Simulation summary

## bare α-Al2O3(0001), surface Al atom (bonded to 3 O, and to N of the adsorbate; 0.3 Å above the adsorbate-free surface's top heavy atom) beside intact adsorbed MeNH2, coverage 0.73 per nm²
HSE06 ΔSCF on r2SCAN+rVV10 geometries results
remark: its calibration, in a metal, may not carry over
core-level Al 2p3/2 binding energy (from the vacuum level of the adsorbate-free surface, calibrated to one measured line): 78.22 eV

## pristine aluminum (111) substrate, surface Al atom (bonded to 8 Al, and to Ru of the adsorbate; 0.2 Å above the adsorbate-free surface's top heavy atom) beside the adsorbed product of the step RuCp2 → Ru(C5H5)* + C5H5*, θ = 0.91 nm⁻²
PBEsol ΔSCF on r2SCAN+rVV10 geometries results
remark: its lab check passed, but had no case like this; the product may have lower forms
core-level Al 2p3/2 binding energy (from the Fermi level, calibrated to one measured line): 72.85 eV
core-level Al 2p3/2 binding-energy shift (relative to the substrate's own line): 0.20 eV

## AlN(10-10), with one NH2 on each top Al and one H on each top N, surface Al atom (bonded to 3 N, and to F of the adsorbate; 1.8 Å below the adsorbate-free surface's top heavy atom) beside reacted WF6 (split into F5H2NW (with NH2 from the slab, on N) and F (on Al)), coverage 1.08 per nm²
r2SCAN ΔSCF on r2SCAN+rVV10 geometries results
remark: its lab check passed, but had no case like this; its calibration, in a metal, may not carry over; other products may be lower
core-level Al 2p3/2 binding energy (from the vacuum level of the adsorbate-free surface, calibrated to one measured line): 77.77 eV